We ran r2SCAN on Ca3ReH7 (space group P63/mmc) and found that its theoretical least direct gap is 1.63 eV and its theoretical band gap with spin-orbit coupling is 1.47 eV.
When Na3Np4O12 (space group C2/c) is calculated with r2SCAN, the theoretical least direct gap is 0.98 eV and the theoretical band gap with spin-orbit coupling is 0.64 eV.
When C6H10O3 (space group P32) is calculated with HSE06, the theoretical least direct gap is 6.28 eV and the theoretical band gap with spin-orbit coupling is 6.28 eV.
We ran r2SCAN on Rb2KGa3F12 (space group R-3m) and found that its theoretical least direct gap is 6.60 eV.
When Ba2Fe3HP6O22 (space group P-1) is calculated with HSE06, the theoretical least direct gap is 4.04 eV.
When Li3PaS4 (space group P2/c) is calculated with HSE06, the theoretical least direct gap is 2.83 eV, the theoretical band gap with spin-orbit coupling is 2.68 eV and the theoretical least direct gap with spin-orbit coupling is 2.73 eV.
We ran HSE06 on Ge2O3 (space group R-3) and found that its theoretical least direct gap is 4.61 eV and its theoretical band gap with spin-orbit coupling is 3.88 eV.
When BaMnGe2S6 (space group C2/c) is calculated with HSE06, the theoretical least direct gap is 2.59 eV.